Computed values

r2SCAN predicts that Y3Ag4Ga4 (space group Immm) has a reflectivity (450 nm) of 40 %, a reflectivity (550 nm) of 45 %, a reflectivity (633 nm) of 54 % and a reflectivity (650 nm) of 56 %.